Computed values

Formula, Space group, Functional, Remark, Enthalpy of formation [eV/atom]
BaMgAu2Zn, I-4m2, DFT-LDA, -, -0.51
RbTlSb2S4, C2, MACE-MPA-0 (machine-learned potential), doubtful: it relaxed to a cell whose proportions differ from the given one's by over 8%, -0.54
Ga5N2P3, "R3m, No. 160", HSE, -, -0.27
AgLiNaP, "F-43m, No. 216", PET-MAD-S 1.6 (machine-learned potential), -, -0.37
TaW3, Cmcm, optB88-vdW, -, -0.09
ZnCd2MgTe4, "Pmm2, No. 25", r2SCAN-L, -, -0.64
Al3InN2Sb2, "R3m, No. 160", PET-OMAD-S (machine-learned potential), -, -0.09
Sn3TiS7Se, "R3m, No. 160", r²SCAN, -, -0.70
ordered Ba0.5Ca0.5Te, "R3m, No. 160", SCAN, -, -1.87
Gd2Mn2Si5Ge, Amm2, GGA-PBEsol, -, -0.56
Sn3CSi6, "Cm, No. 8", GGA-PBEsol, -, 0.23
TaS2H, "R3m, No. 160", optB88-vdW, -, -1.12
Ru2IrNb3, "P4/mmm, No. 123", r²SCAN, -, -0.33
La2AgSi, Fm-3m, PET-OMAD-S (machine-learned potential), -, -0.55
Sn4Ge3PbSi2, "R3m, No. 160", HSE, -, 0.18
AlInZnZr, "Pmmm, No. 47", DFT-LDA, -, -0.41